DFT results

With r²SCAN, we obtain for SiAs2O7 [P21, monoclinic] a bulk elastic modulus of 82 GPa. With r²SCAN, we obtain for In2BeSiO6 [P21/c, monoclinic] a bulk elastic modulus of 167 GPa. With r²SCAN, we obtain for BeZn7TeSe7 [P3m1, trigonal] a bulk elastic modulus of 64 GPa. Calculations on Pt3Ni [P63/mmc, hexagonal] with r²SCAN yield a bulk elastic modulus of 241 GPa.